Simulation summary

A neutral oxygen vacancy in ScAgO2 (P63/mmc, No. 194) (pure-element reservoirs, 32-atom supercell) was studied in DFT-PBE, where its defect formation energy equals 4.45 eV.
The (10-10) face of Fe2Si (P-3m1, No. 164) (13.6-Å-thick slab) was studied in DFT-PBE, where its mean nearest-neighbour (NN) spacing equals 2.373 Å, its separation of the film's two opposite outermost atomic planes equals 12.54 Å and its shortest interatomic distance equals 2.345 Å.